DFT results

Crystal & System & Functional & Remark & Ionization potential [eV] \\
\hline
SnS$_2$ (tin(IV) sulfide) & 2D sheet, under an in-plane biaxial strain of +1.5% & DFT-LDA & - & 7.0 \\
WSeTe & 2D sheet, under an in-plane biaxial strain of +1% & GGA-PBE & doubtful & 4.6 \\
aluminium chloride (AlCl3) & freestanding sheet & GGA-PBEsol & - & 7.8 \\
HfSnS$_2$Se$_2$ & 2D sheet, +2% in-plane uniaxial strain perpendicular to the shortest lattice vector, other dimensions fixed & MS2 & doubtful & 6.3 \\